Calculated properties

HSE06 with spin-orbit coupling gives Pt2Ge3 in Pnma a log10 of the conduction electron concentration in cm⁻³ at 300 K (HSE06) of 21.67.